NbSi3C4 [P3m1], neutral Si vacancy (site 1 of 3), 32-atom cell, from the pure elements by r²SCAN → formation energy 6.7 eV
W$_{2}$MoSi$_{6}$ [C222], neutral vacancy on the W sublattice, 36-site supercell, all Δμ = 0 relative to the elemental phases by PBE → formation energy 2.2 eV
MgZn$_{5}$O$_{6}$ [R3], neutral vacancy on the Zn sublattice (site 1 of 3), 24-site supercell, all Δμ = 0 relative to the elemental phases by PBEsol → formation energy 5.7 eV
BaTi2As2O [P4/mmm], neutral Ti interstitial, 24-atom cell, from the pure elements by SevenNet-0 (machine-learned potential) → formation energy 1.0 eV
Sn3Ge4Si3 [P1], neutral Sn-on-Ge antisite (next to 2 Ge, 1 Si and 1 Sn), 30-atom cell, from the pure elements by PET-OMAD-S (machine-learned potential) → formation energy 0.1 eV
ordered Sn$_{0.25}$Si$_{0.25}$Ge$_{0.5}$ [P1], neutral vacancy on the Sn sublattice (site 3 of 3), 24-site supercell, all Δμ = 0 relative to the elemental phases by WC (remark: doubtful: it includes the strain energy of another functional's geometry) → formation energy 2.5 eV
HfZr$_{2}$CN$_{2}$ [P3m1], neutral vacancy on the N sublattice (next to 6 Zr), 24-site supercell, all Δμ = 0 relative to the elemental phases by PBEsol → formation energy 3.4 eV
ordered Mg$_{0.5}$Zn$_{0.5}$Te [P3m1], neutral vacancy on the Te sublattice (next to 3 Mg and 1 Zn), 36-site supercell, all Δμ = 0 relative to the elemental phases by PET-MAD-S 1.6 (machine-learned potential) → formation energy 3.7 eV
ordered SnS$_{1.5}$Se$_{0.5}$ [P3m1], neutral S self-interstitial, 24-atom supercell at +1% equibiaxial strain parallel to (0001), pure elements as reservoirs by optB86b-vdW (remark: doubtful: it includes the strain energy of another functional's geometry) → formation energy 1.3 eV
MgZn$_{2}$Te$_{3}$ [Imm2], neutral vacancy on the Te sublattice (next to 2 Mg and 2 Zn), 30-site supercell, all Δμ = 0 relative to the elemental phases by r²SCAN → formation energy 3.5 eV
α-Ga$_{4}$GeO$_{8}$, neutral Ge antisite on the Ga site (4-fold site), 26-site supercell, all Δμ = 0 relative to the elemental phases by PBE → formation energy 2.1 eV
Pb$_{2}$AlNbO$_{6}$ [P4/mmm], neutral vacancy on the O sublattice (next to 1 Al and 1 Nb), 30-site supercell, all Δμ = 0 relative to the elemental phases by SevenNet-l3i5 (machine-learned potential) → formation energy 4.4 eV
SnGeSi$_{4}$ [Imm2], neutral Sn antisite on the Ge site, 30-site supercell, all Δμ = 0 relative to the elemental phases by revPBE (remark: doubtful: it includes the strain energy of another functional's geometry) → formation energy 0.4 eV
CdZn3O4 [P3m1], neutral O vacancy (site 3 of 8), 48-atom cell, from the pure elements by PBE → formation energy 3.8 eV
SnS2 [Fd-3m], neutral Sn-on-S antisite, 24-atom cell, S-rich by PBE+D3(BJ) (remark: doubtful: it includes the strain energy of another functional's geometry) → formation energy 2.4 eV
BaCu$_{3}$O$_{4}$ [Cmmm], neutral vacancy on the Cu sublattice (site 2 of 2), 32-site supercell, all Δμ = 0 relative to the elemental phases by WC (remark: doubtful: it includes the strain energy of another functional's geometry) → formation energy 1.2 eV
WMo$_{2}$C$_{3}$ [P$\bar{6}$m2], neutral vacancy on the C sublattice (next to 6 Mo), 24-site supercell, all Δμ = 0 relative to the elemental phases by LDA (remark: doubtful: it includes the strain energy of another functional's geometry) → formation energy 2.7 eV
cubic GaP, neutral P antisite on the Ga site, 32-atom supercell, P-rich conditions by PBE+D3(BJ) (remark: doubtful: it includes the strain energy of another functional's geometry) → formation energy 2.0 eV
rutile HfO2 [P42/mnm], neutral Hf vacancy, 24-atom cell, O-rich by WC (remark: doubtful: it includes the strain energy of another functional's geometry) → formation energy 7.1 eV
Si3CGe2 [P3m1], neutral C-on-Ge antisite (site 1 of 2), 24-atom cell, from the pure elements by PET-OMat-S (machine-learned potential) → formation energy 0.4 eV
YGe$_{2}$SbTe$_{5}$ [P3m1], neutral vacancy on the Te sublattice (next to 6 Ge), 36-site supercell, all Δμ = 0 relative to the elemental phases by LDA (remark: doubtful: it includes the strain energy of another functional's geometry) → formation energy 2.9 eV
Ti5Ge3 [P63/mcm], neutral O interstitial, 32-atom cell, Ge-rich by MACE-MPA-0 (machine-learned potential) → formation energy -5.2 eV
Ga$_{6}$PAs$_{3}$Sb$_{2}$ [P1], neutral vacancy on the Ga sublattice (next to 1 As, 2 P and 1 Sb), 24-site supercell, all Δμ = 0 relative to the elemental phases by PBEsol+D3(BJ) (remark: doubtful) → formation energy 2.6 eV
ordered Ga$_{0.6}$Al$_{0.4}$P$_{0.8}$As$_{0.2}$ [Imm2], neutral Al antisite on the P site (next to 3 Al and 1 Ga), 30-site supercell, all Δμ = 0 relative to the elemental phases by LDA (remark: doubtful: it includes the strain energy of another functional's geometry) → formation energy 3.7 eV
AlB2-type NbB$_{2}$, neutral interstitial N atom, 24-atom supercell, Nb-rich conditions by SCAN (remark: doubtful: it includes the strain energy of another functional's geometry) → formation energy 4.5 eV
CaB$_{6}$ [Pm$\bar{3}$m], neutral vacancy on the Ca sublattice, 56-atom supercell, B-rich conditions by PBEsol → formation energy 2.5 eV
Mg2AlB6 [P6/mmm], neutral B vacancy (site 1 of 2), 36-atom cell, from the pure elements by PBEsol → formation energy 2.6 eV
ordered TiTa$_{0.5}$Nb$_{0.5}$B$_{4}$ [Pmmm], neutral interstitial H atom, 24-site supercell, all Δμ = 0 relative to the elemental phases by AM05 (remark: doubtful: it includes the strain energy of another functional's geometry) → formation energy 1.6 eV
H-phase Ti$_{2}$AlN, neutral interstitial O atom, 32-site supercell, all Δμ = 0 relative to the elemental phases by SevenNet-l3i5 (machine-learned potential) → formation energy -2.9 eV
PbHgS$_{2}$ [R3m], neutral vacancy on the Hg sublattice, 28-site supercell, all Δμ = 0 relative to the elemental phases by PET-OMat-S (machine-learned potential) → formation energy 1.9 eV
YTiGe [P4/nmm], neutral vacancy on the Y sublattice, 24-site supercell, all Δμ = 0 relative to the elemental phases by MACE-MPA-0 (machine-learned potential) → formation energy 2.8 eV
Ba$_{3}$MgNb$_{2}$O$_{9}$ [P$\bar{3}$m1], neutral vacancy on the Ba sublattice (site 1 of 2), 30-site supercell, all Δμ = 0 relative to the elemental phases by r²SCAN → formation energy 10.0 eV